Calculated properties

zinc selenide, uniaxial strain ∥ [111]: -1% | RPBE | calculated energy band gap 1.15 eV; vs lab value: unstrained ZnSe (zincblende, F-43m): band gap = 2.7 eV (298 K)
L12 MnPt3, antiferromagnetic order between adjacent (110) planes | GGA-PBE | calculated energy band gap 0.00 eV
ZnTiO3 (space group Imma) | LDA | calculated energy band gap 1.83 eV; vs lab value: ZnTiO3 (R-3): band gap = 3.1 eV
cubic CaTiO3 (space group Pm-3m) | HSE | calculated energy band gap 3.27 eV; vs lab value: CaTiO3 (Pnma): band gap = 3.4 eV
monoclinic Ca2ZnGe3H2 (space group Pm), -0.8% (100) biaxial strain | GGA-PBEsol | calculated energy band gap 0.00 eV
rhombohedral SrAl2ZrO6 (space group R32), under 3 GPa pressure | HSE | calculated energy band gap 5.05 eV
tetragonal K3TaNb2O9 (space group P4mm), uniaxial strain ∥ [110]: +3% | LDA | calculated energy band gap 1.45 eV
trigonal W2Mo (space group P-3m1), -1.5% (0001) biaxial strain | WC | calculated energy band gap 0.00 eV